Calculated properties

[r2SCAN] ZnMg2S3 (space group No. 36): ΔEf = -1.42 eV/atom
[r2SCAN] BaEuWO5 (space group Pnma): ΔEf = -2.94 eV/atom
[r2SCAN] Ag2Hg2SiSe3S2 (space group C2): ΔEf = -0.32 eV/atom
[HSEsol] Ag16Mg8RuSi7Se32 (space group P-42m): ΔEf = -0.58 eV/atom
[r2SCAN+rVV10] Zn7Cu4PdRh4Ge2 (space group No. 123): ΔEf = -0.34 eV/atom
[HSE06] Ba4ThHf3O12 (space group P4/mnc): ΔEf = -3.41 eV/atom
[HSE06+D3] Zn2Mg2As2Te (space group No. 166): ΔEf = -0.60 eV/atom
[r2SCAN+rVV10] ordered In0.5Al0.5As (space group No. 160): ΔEf = -0.46 eV/atom
[r2SCAN] CrIr3 (space group P63/mmc): ΔEf = -0.21 eV/atom
[r2SCAN] Sc4As3Se (space group No. 65): ΔEf = -1.70 eV/atom
[r2SCAN] Cr21KS36 (space group No. 164): ΔEf = -0.92 eV/atom
[r2SCANh] Sn5Zn5MnSiSb3As9 (space group No. 1): ΔEf = -0.22 eV/atom
[r2SCAN] IrZrPr2 (space group No. 129): ΔEf = -0.51 eV/atom
[r2SCAN] BaCe2O4 (space group Cmcm): ΔEf = -3.40 eV/atom
[r2SCAN] Al3InNi14Co26NdLiB12 (space group No. 160): ΔEf = -0.21 eV/atom
[r2SCAN] Ir7Mn4Ge6 (space group No. 229): ΔEf = -0.37 eV/atom
[r2SCANh] CaSn2Ge(SO4)6 (space group R3): ΔEf = -1.61 eV/atom
[r2SCAN] Ga2In5N7 (space group No. 4): ΔEf = -0.24 eV/atom
[HSE06] Cs3Ga2N2H5F8 (space group No. 1): ΔEf = -1.94 eV/atom
[r2SCAN] WTa2Si2N6 (space group No. 63): ΔEf = -0.87 eV/atom
[HSE06] BiRb3O3 (space group No. 198): ΔEf = -1.29 eV/atom
[r2SCAN+D4] La5Ge2Se2 (space group No. 164): ΔEf = -1.44 eV/atom
[r2SCAN] RbBaHf6N9 (space group C2): ΔEf = -1.72 eV/atom
[r2SCAN] PbCd2Zr5B8 (space group No. 156): ΔEf = -0.81 eV/atom
[r2SCAN] Th5La4Pb4O20 (space group No. 63): ΔEf = -3.25 eV/atom
[r2SCANh] FrRb11O11C12N12S (space group No. 1): ΔEf = -1.02 eV/atom
[r2SCAN+rVV10] tetragonal BaCN2: ΔEf = -0.99 eV/atom; vs experiment: BaCN2 (phase not stated): formation enthalpy -63.6 kcal/mol (298 K)
[r2SCAN] Ni11Zr35HfN12Po (space group No. 1): ΔEf = -1.03 eV/atom
[r2SCAN+rVV10] HfPb2O6 (space group No. 14): ΔEf = -1.95 eV/atom
[r2SCAN] Ni16Fe6Si7 (space group No. 225): ΔEf = -0.37 eV/atom
[r2SCAN+rVV10] CuBTe2 (space group I-42d): ΔEf = 0.10 eV/atom
[r2SCAN] Al9Nb2Zr4Mg2Sc2 (space group No. 187): ΔEf = -0.44 eV/atom